Computed values

Task: estimate the DFT-PBEsol result for AuCoGe4Ni2 in Pm.
Answer: electronic DOS in a window of about ±0.2 eV centered on the Fermi energy 0.339 states/eV per atom

Task: estimate the LAK result for LiAg7 in Fm-3m.
Answer: electronic DOS in a window of about ±0.2 eV centered on the Fermi energy 0.251 states/eV per atom

Task: estimate the DFT-PBE result for B1-molybdenum mononitride.
Answer: electronic DOS in a window of about ±0.2 eV centered on the Fermi energy 0.812 states/eV per atom and mean magnitude of the group velocity on the Fermi surface 6.273 10⁵ m/s

Q: What does DFT-PBEsol give for CoGe2Ni2PtSi2 in Pm?
A: The electronic DOS in a window of about ±0.2 eV centered on the Fermi energy is 0.297 states/eV per atom.

Task: estimate the DFT-PBEsol result for Fe2Co3Pt in Cmmm (-3% uniaxial strain along [001]).
Answer: electronic DOS in a window of about ±0.2 eV centered on the Fermi energy 0.853 states/eV per atom, spin polarization near the Fermi level -63.20 %, maximum local spin moment 2.753 μB, energy relative to the unstrained structure 6.423 meV per atom and σ_uniaxial (tensile > 0) -5.718 GPa

Task: estimate the DFT (LDA) result for HfVN2 in P-6m2.
Answer: electronic DOS in a window of about ±0.2 eV centered on the Fermi energy 0.639 states/eV per atom and mean magnitude of the group velocity on the Fermi surface 3.613 10⁵ m/s

Q: What does MS2 give for AgW in Cmme?
A: The electronic DOS in a window of about ±0.2 eV centered on the Fermi energy is 0.477 states/eV per atom and the mean magnitude of the group velocity on the Fermi surface is 5.715 10⁵ m/s.

Q: What does DFT-PBEsol give for HgSe3Zn2 in Immm?
A: The electronic DOS in a window of about ±0.2 eV centered on the Fermi energy is 0.382 states/eV per atom.

Q: What does WC give for HfTiN2 in P4/mmm (-0.5% biaxial strain in the (100) plane)?
A: The electronic DOS in a window of about ±0.2 eV centered on the Fermi energy is 0.389 states/eV per atom and the mean magnitude of the group velocity on the Fermi surface is 7.722 10⁵ m/s.

Q: What does DFT-PBE give for As2BaCoFe in I-4m2?
A: The electronic DOS in a window of about ±0.2 eV centered on the Fermi energy is 0.565 states/eV per atom.

Q: What does DFT-PBE give for Co3Ta in Pm-3m (lattice parameters set to TaRu3 values)?
A: The electronic DOS in a window of about ±0.2 eV centered on the Fermi energy is 1.034 states/eV per atom, the mean magnitude of the group velocity on the Fermi surface is 1.952 10⁵ m/s, the spin polarization near the Fermi level is -91.60 %, the VRH shear modulus G is 50.55 GPa, the isotropic Young's modulus in the Voigt–Reuss–Hill (VRH) scheme is 125.4 GPa and the stiffness matrix element C11 is 115.4 GPa.

Q: What does SCAN give for LaAg2 in P6/mmm (on the lattice of LaZn2)?
A: The electronic DOS in a window of about ±0.2 eV centered on the Fermi energy is 0.657 states/eV per atom and the mean magnitude of the group velocity on the Fermi surface is 5.154 10⁵ m/s.